Simulation summary

compound; space group; method; mixing energy relative to TiO2 and SiO2 in the I41/amd structure [meV atom⁻¹]
Ti3SiO8; C222; rigid-ion Morse (force field); 32.92